DFT results

r2SCAN predicts that GaAl(PO₄)₂ (space group C2) has a theoretical density of 2.78 g/cc, an energy relative to competing phases of 8 meV atom⁻¹ and a cohesive energy per atom of 5.57 eV/atom.
PBEsol gives the C14 TiZn₂(10-11) surface (space group P6₃/mmc) a surface formation energy of 1.9 J/m^2.